First-principles data

r2SCAN gives hydrogen interstitial in a-InGaZnO₄ (charge -1, as a hydroxyl whose O is bonded to Ga at 1.92 Å, In at 2.22 Å, with the next O 2.06 Å from H) (remark: a learned potential made the glass; this method's wavenumbers just missed their lab check) an ω(O-H), harmonic stretch of 3573 cm-1, an interatomic distance of the O–H bond of 0.975 Å and a Bader charge of H of 0.61 e.
optB88-vdW//rev-vdW-DF2 predicts that scission of Al(CH₃)F₂* into Al(CH₃)F* and F* on γ-TiAl(110) terminated by Al (remark: the same calculation in rev-vdW-DF2 missed its lab check) has an activation energy from the adsorbed reactant of 0.63 eV and an apparent activation energy relative to the gas-phase reactant of -1.29 eV.
HSE06 on r²SCAN geometries gives an In atom (bonded to 6 O at 2.04 to 2.40 Å) in amorphous In-Ga oxide (In:Ga = 1:1) (defect-free, quenched sample 2) (remark: such values missed their lab check, which had only other elements; a learned potential made the glass) a ¹¹⁵In NQCC (C_Q) of -367 MHz.
r²SCAN+rVV10 gives the etch step (*Si)2(*SiH)SiF + HF(g) → (*Si)2SiF2 + *SiH2 (HF breaking the Si-Si dimer bond; biaxially strained by +2%) on Si(100)-(2×1), with one H on each dimer atom (1.23 nm² cell) (remark: this method missed its lab check on barriers) an E(TS) − E(adsorbed reactants) of 1.46 eV, a saddle-point energy relative to the separated-reactant asymptote of 1.06 eV and a reverse barrier of 2.71 eV.